Calculated properties

We ran ωB97M-V/C-PCM//B3LYP-D4 with no outer waters on the aqueous equilibrium [Sb(OH)4]⁻ + C4H6O6 ⇌ [Sb(C4H3O6)(OH)]⁻ + 3 H2O (ligand, in any protonation state: L-tartrate) (remark: not checked against measurements, and ωB97M-V/SMD's mean absolute error on binding constants is 8.1 log units) and found that its log10 of the equilibrium constant at 25 °C is 12.2. We ran PBE0-D3(BJ)/SMD//B3LYP-D4 with 12 explicit outer waters on the aqueous equilibrium [WO2F(OH)(H2O)2] + HF ⇌ [WO2F2(H2O)2] + H2O (remark: not checked against measurements, and ωB97M-V/SMD's mean absolute error on binding constants is 1.8 log units) and found that its log10 of the equilibrium constant at 25 °C is 3.7. When the exchange reaction H2O2 + [VO2(OH)2]⁻ ⇌ H2O + [VO(O2)(OH)2]⁻ in aq. solution (ligand, in any protonation state: peroxide) is calculated with DLPNO-CCSD(T)/CBS//B3LYP-D4 plus ωB97M-V/SMD solvation with no outer waters (remark: not checked against measurements, and ωB97M-V/SMD's mean absolute error on binding constants is 8.1 log units; a large T1 diagnostic), the log10 of the equilibrium constant at 25 °C is 4.0. When the complexation of aqueous [Ti(OH)4(H2O)2] by H3PO4 to form [TiO(HPO4)(H2O)4] with loss of H2O (ligand, in any protonation state: phosphate) is calculated with r2SCAN-D4/SMD//B3LYP-D4 with no outer waters (remark: not checked against measurements, and ωB97M-V/SMD's mean absolute error on binding constants is 8.1 log units), the log10 of the equilibrium constant at 25 °C is 5.6.